DFT results

DFT-PBEsol run on NbMo in P2/m, (100) surface, 9.3 Å film finished: calculated VBM–CBM gap = 0.00 eV